First-principles data

formula, symmetry, theory, remark, density of electronic states g(E) within roughly 0.2 eV on either side of the Fermi level [states/eV per atom]
Pt1 Yb1, Pm-3m, WC, "doubtful: the average over energy may be far from the value at the Fermi level itself, and can even change the other way", 9.885